Simulation summary

When Cu_5 adsorbed on NH-for-N substituted TiN(111) (the next N layer fully replaced by NH) (lowest-energy structure found, unreacted with the surface) is calculated with r2SCAN+rVV10 (remark: this method missed its lab check; an idealized termination), the energy gain per atom on clustering of isolated adatoms (positive if clustering is favorable) is 0.43 eV, the detachment energy of one atom to an isolated adatom is 0.81 eV, the ΔE per atom relative to bulk metal is 1.63 eV, the energy released per atom on forming the adsorbed cluster from free gas-phase atoms (positive if exothermic) is 2.51 eV and the energy cost of dividing into two surface-bound clusters with 3 and 2 atoms is 1.00 eV. We ran r2SCAN+rVV10 on Pt 2-mer on Si(111) with a complete CH3 termination of one CH3 on every top Si atom (lowest-energy structure found, unreacted with the surface) (remark: this method missed its lab check; includes a reaction with the surface; rests on an intact structure that is metastable against reacting with the surface) and found that its energy gain per atom on clustering of isolated adatoms (positive if clustering is favorable) is -1.73 eV and its detachment energy of one atom to an isolated adatom is -3.47 eV. We ran RPBE on Mn_2 cluster on the clean distorted cubic TaN(100) surface (lowest-energy structure found, unreacted with the surface) (remark: the same calculation in r2SCAN+rVV10 missed its lab check; rests on an intact structure that is metastable against reacting with the surface; a soft, vacancy-free slab, unlike the real crystal) and found that its energy gain per atom on clustering of isolated adatoms (positive if clustering is favorable) is 0.38 eV, its detachment energy of one atom to an isolated adatom is 0.76 eV and its energy released per atom on forming the adsorbed cluster from free gas-phase atoms (positive if exothermic) is 1.98 eV. When Ta_2 cluster on the clean GaN(10-10) surface (lowest-energy structure found, unreacted with the surface) is calculated with rev-vdW-DF2 (remark: the same calculation in r2SCAN+rVV10 missed its lab check; rests on an intact structure that is metastable against reacting with the surface; a cluster reacted with the surface in this method), the energy gain per atom on clustering of isolated adatoms (positive if clustering is favorable) is -0.38 eV, the detachment energy of one atom to an isolated adatom is -0.75 eV, the ΔE per atom relative to bulk metal is 2.35 eV and the energy released per atom on forming the adsorbed cluster from free gas-phase atoms (positive if exothermic) is 5.90 eV. We ran HSE06+D3(BJ)//r2SCAN+rVV10 on In_2 on single-layer MoS2 (lowest-energy structure found, unreacted with the surface) (remark: the same calculation in r2SCAN+rVV10 missed its lab check; the program warned about an electronic state) and found that its energy gain per atom on clustering of isolated adatoms (positive if clustering is favorable) is 0.00 eV, its detachment energy of one atom to an isolated adatom is 0.00 eV and its energy released per atom on forming the adsorbed cluster from free gas-phase atoms (positive if exothermic) is 1.61 eV. When Cu_5 supported on hydroxylated α-Al2O3 (0001) with 15.3 bridging OH/nm² (lowest-energy structure found, unreacted with the surface) is calculated with rev-vdW-DF2 (remark: the same calculation in r2SCAN+rVV10 missed its lab check), the energy gain per atom on clustering of isolated adatoms (positive if clustering is favorable) is 1.20 eV, the detachment energy of one atom to an isolated adatom is 1.35 eV, the ΔE per atom relative to bulk metal is 1.55 eV, the energy released per atom on forming the adsorbed cluster from free gas-phase atoms (positive if exothermic) is 2.05 eV and the energy cost of dividing into two surface-bound clusters with 3 and 2 atoms is 1.37 eV. We ran r2SCAN+rVV10 on a 2-atom Mo cluster on α-cristobalite SiO2(101) with 4.9 NH2 per nm² (lowest form found, unreacted with the surface) (remark: this method missed its lab check; may include a change of the surface itself; the surface is metastable, as it has a lower form) and found that its energy gain per atom on clustering of isolated adatoms (positive if clustering is favorable) is 1.42 eV, its detachment energy of one atom to an isolated adatom is 2.84 eV, its ΔE per atom relative to bulk metal is 4.04 eV and its energy released per atom on forming the adsorbed cluster from free gas-phase atoms (positive if exothermic) is 1.95 eV. We ran DFT (PBEsol) on Zn_2 on single-layer WSe2 (lowest-energy structure found, unreacted with the surface) (remark: the same calculation in r2SCAN+rVV10 missed its lab check) and found that its energy gain per atom on clustering of isolated adatoms (positive if clustering is favorable) is 0.12 eV, its detachment energy of one atom to an isolated adatom is 0.25 eV, its ΔE per atom relative to bulk metal is 1.32 eV and its energy released per atom on forming the adsorbed cluster from free gas-phase atoms (positive if exothermic) is 0.27 eV. We ran DFT (PBEsol) on an adsorbed nickel cluster of 4 atoms on clean monoclinic HfO2(-111) (lowest-energy structure found, unreacted with the surface) (remark: the same calculation in r2SCAN+rVV10 missed its lab check; rests on an intact structure that is metastable against reacting with the surface) and found that its energy gain per atom on clustering of isolated adatoms (positive if clustering is favorable) is 1.34 eV and its detachment energy of one atom to an isolated adatom is 2.02 eV. When Au_5 cluster adsorbed on Ru(0001) (lowest-energy structure found, unreacted with the surface) is calculated with RPBE (remark: the same calculation in r2SCAN+rVV10 missed its lab check; a larger cell may hold a lower, longer shape), the energy gain per atom on clustering of isolated adatoms (positive if clustering is favorable) is 0.00 eV, the detachment energy of one atom to an isolated adatom is -0.02 eV, the ΔE per atom relative to bulk metal is -0.29 eV, the energy released per atom on forming the adsorbed cluster from free gas-phase atoms (positive if exothermic) is 2.75 eV and the energy cost of dividing into two surface-bound clusters with 3 and 2 atoms is -0.06 eV. We ran DFT (PBEsol) on a 2-atom Mo cluster on bare RuO2(110) (lowest form found, unreacted with the surface) (remark: the same calculation in r2SCAN+rVV10 missed its lab check; includes a change of the slab's own moment; a much lower form may have been missed; rests on an intact structure that is metastable against reacting with the surface; the slab's magnetism may be an artefact) and found that its energy gain per atom on clustering of isolated adatoms (positive if clustering is favorable) is 0.14 eV and its detachment energy of one atom to an isolated adatom is 0.28 eV. We ran DFT (PBEsol) on a cluster of 6 Fe atoms on graphene (lowest-energy structure found, unreacted with the surface) (remark: the same calculation in r2SCAN+rVV10 missed its lab check) and found that its energy gain per atom on clustering of isolated adatoms (positive if clustering is favorable) is 1.83 eV, its detachment energy of one atom to an isolated adatom is 2.66 eV, its ΔE per atom relative to bulk metal is 2.37 eV, its energy released per atom on forming the adsorbed cluster from free gas-phase atoms (positive if exothermic) is 3.28 eV, its energy cost of dividing into two surface-bound clusters with 4 and 2 atoms is 3.51 eV and its energy cost of dividing into two surface-bound clusters with 3 and 3 atoms is 3.53 eV. We ran DFT (PBEsol) on Sn_6 cluster adsorbed on Mo(110) (lowest-energy structure found, unreacted with the surface) (remark: the same calculation in r2SCAN+rVV10 missed its lab check; a larger cell may hold a lower, longer shape) and found that its energy gain per atom on clustering of isolated adatoms (positive if clustering is favorable) is 0.10 eV, its detachment energy of one atom to an isolated adatom is 0.01 eV, its energy cost of dividing into two surface-bound clusters with 4 and 2 atoms is -0.17 eV and its energy cost of dividing into two surface-bound clusters with 3 and 3 atoms is -0.17 eV. We ran RPBE on a 4-atom Mn cluster on Cu(111) (lowest form found, unreacted with the surface) (remark: the same calculation in r2SCAN+rVV10 missed its lab check) and found that its energy gain per atom on clustering of isolated adatoms (positive if clustering is favorable) is 0.24 eV, its detachment energy of one atom to an isolated adatom is 0.40 eV, its energy released per atom on forming the adsorbed cluster from free gas-phase atoms (positive if exothermic) is 2.28 eV and its energy cost of dividing into two surface-bound clusters with 2 and 2 atoms is 0.85 eV.